Calculated properties

DFT-PBEsol run on Ta2NbIr in Fm-3m, neutral Ta vacancy, 32-atom cell, from the pure elements finished: formation energy E_f = 3.44 eV
RPBE run on ordered Ge0.125Si0.875 in Pm, neutral H interstitial defect (H_i), Ge-rich environment, 32 atoms per supercell (remark: doubtful: it includes the strain energy of another functional's geometry) finished: formation energy E_f = 1.73 eV
rev-vdW-DF2 run on ordered Ge0.25Si1.75C in P3m1, neutral Ge on the Si site (GeSi) (site 3 of 7), 36-atom cell, chemical potentials of the pure elements (remark: doubtful) finished: formation energy E_f = 1.16 eV
SevenNet-l3i5 (machine-learned potential) run on ZrTe2 in P-3m1, neutral O interstitial defect (O_i), Te-rich environment, 27 atoms per supercell (remark: doubtful: it includes the strain energy of another functional's geometry) finished: formation energy E_f = -1.67 eV
PBE+D3(BJ) run on ZrTiBr3Cl3 in P31m, neutral Cl vacancy defect (VCl), 24-atom cell, chemical potentials of the pure elements finished: formation energy E_f = 3.79 eV
DFT (LDA) run on CdInAlO4 in R3m, neutral In vacancy, 28-atom cell, from the pure elements (remark: doubtful: it includes the strain energy of another functional's geometry) finished: formation energy E_f = 8.95 eV
SevenNet-l3i5 (machine-learned potential) run on rutile OsO2, neutral B interstitial defect (B_i), O-rich environment, 24 atoms per supercell finished: formation energy E_f = 1.27 eV
MACE-MPA-0 (machine-learned potential) run on Ga4Al4P3As5 in Pm, neutral Al vacancy defect (VAl) (site 4 of 4), 32-atom cell, chemical potentials of the pure elements finished: formation energy E_f = 3.78 eV
DFT-r2SCAN run on Ag3CuNi2Sn2 in Amm2, neutral Ni on the Cu site (NiCu), 32-atom cell, chemical potentials of the pure elements (remark: doubtful: it includes the strain energy of another functional's geometry) finished: formation energy E_f = -0.12 eV
optB86b-vdW run on Sc2Ga2SiO8 in C2/m, neutral Li interstitial defect (Li_i), 39-atom cell, chemical potentials of the pure elements (remark: doubtful: it includes the strain energy of another functional's geometry) finished: formation energy E_f = -0.26 eV
DFT-PBEsol run on ordered CdS0.5Se0.5 in P3m1, neutral Se on the S site (SeS) (site 2 of 2), 32-atom cell, chemical potentials of the pure elements finished: formation energy E_f = 0.13 eV
PET-OMAD-S (machine-learned potential) run on CaYPS in Pmmm, neutral Ca vacancy defect (VCa), -1.6% biaxial strain in the (100) plane of the ordered structure, 32-atom supercell, referenced to the pure elements finished: formation energy E_f = 5.00 eV